DD-PBE0 on HSE06 geometries predicts that a defect pair of oxygen at an interstitial site and a substitutional platinum dopant in diamond cubic silicon (charge +1, spin 1/2, about Cs symmetry, nucleus: Pt with 4 Si at 2.33 to 2.37 Å, part of the defect and with the most spin) (remark: transition-metal guests' couplings missed their lab check; probably depends on the cell's size; the orbital term is left out, and may be large) has a ¹⁹⁵Pt dipolar hyperfine constant A_dip (A∥ = A_iso + 2A_dip) of 163 MHz.
PBEsol on HSE06 geometries predicts that a platinum atom occupying a zinc lattice site in wurtzite zinc oxide (charge +1, spin 1/2, about Cs symmetry, nucleus: Pt with 5 O at 2.03 to 2.21 Å, part of the defect and with the most spin) (remark: transition-metal guests' couplings missed their lab check; the orbital term is left out, and may be large) has a ¹⁹⁵Pt dipolar hyperfine constant A_dip (A∥ = A_iso + 2A_dip) of 193 MHz.
r²SCAN on HSE06 geometries gives a platinum atom occupying a silicon lattice site in β-silicon nitride (charge +1, spin 1/2, about Cs symmetry, nucleus: Pt with 4 N at 1.84 to 2.00 Å, part of the defect and with the most spin) (remark: transition-metal guests' couplings missed their lab check; the orbital term is left out, and may be large; in a test radical the isotropic part was over 25% off the all-electron value) a ¹⁹⁵Pt dipolar hyperfine constant A_dip (A∥ = A_iso + 2A_dip) of 181 MHz.